{"formula": "ZnInAlO4", "sg": "Cmcm", "case": "Sc-for-Zn substitution, in the growth that favours it most", "xc": "r2SCAN with HSE06 band edges", "defect formation energy at the valence band maximum (q = +1) [eV]": -1.83, "defect formation energy at the valence band maximum (q = 0) [eV]": 1.47}
{"formula": "Ag2BeSiSe4", "sg": "I-4", "case": "Si antisite on the Be site, in the growth that favours it most", "xc": "r2SCAN with HSE06 band edges", "defect formation energy at the valence band maximum (q = +2) [eV]": -0.61, "defect formation energy at the valence band maximum (q = +1) [eV]": 0.94, "defect formation energy at the valence band maximum (q = 0) [eV]": 1.85, "defect formation energy at the valence band maximum (q = -1) [eV]": 4.37, "defect formation energy at the valence band maximum (q = -2) [eV]": 6.79}
{"formula": "LaY7O12", "sg": "C2/c", "case": "N-for-O substitution, site 8f at 0.11 0.13 0.76, in the growth that favours it most", "xc": "r2SCAN with HSE06 band edges", "defect formation energy at the valence band maximum (q = +3) [eV]": -2.51, "defect formation energy at the valence band maximum (q = +2) [eV]": -1.32, "defect formation energy at the valence band maximum (q = 0) [eV]": 1.93, "defect formation energy at the valence band maximum (q = -1) [eV]": 4.35}
{"formula": "diopside (CaMgSi2O6)", "sg": "C2/c", "case": "Al-for-Si substitution, in the growth that favours it most", "xc": "r2SCAN with HSE06 band edges", "defect formation energy at the valence band maximum (q = +2) [eV]": 0.84, "defect formation energy at the valence band maximum (q = 0) [eV]": 1.96, "defect formation energy at the valence band maximum (q = -1) [eV]": 3.48}